Computed values

## Hf2TeSe5 (Pm, #6)
optB86b-vdW results
remark: doubtful: it includes the strain energy of another functional's geometry
formation energy referenced to the P-1 phases of HfTe3 and HfSe3: -9.891 meV atom⁻¹